We ran r²SCAN on cubic Laves phase UMn2 and found that its magnetization M is 0.97 μ_B/atom.
We ran r²SCAN on orthorhombic Mg2FeRhAs2 (space group Ibam) and found that its magnetization M is 0.00 μ_B/atom.
When cubic CrMnRhSi (space group F-43m) is calculated with r²SCAN, the magnetization M is 0.50 μ_B/atom.
We ran r²SCAN on monoclinic Sc6Pd2S (space group P2_1/c) and found that its magnetization M is 0.17 μ_B/atom.
When hexagonal FePt2 (space group P-62m) is calculated with r²SCAN, the magnetization M is 1.34 μ_B/atom.
When RbEuW2O8 (space group C2/c) is calculated with r²SCAN, the magnetization M is 0.00 μ_B/atom.
We ran r²SCAN+U+rVV10 on monoclinic ordered Rb0.5Li0.5MnCl3 (space group C2/c) and found that its magnetization M is 0.00 μ_B/atom.
We ran r²SCAN on tetragonal Ba2AgPuO6 (space group I4/m) and found that its magnetization M is 0.00 μ_B/atom.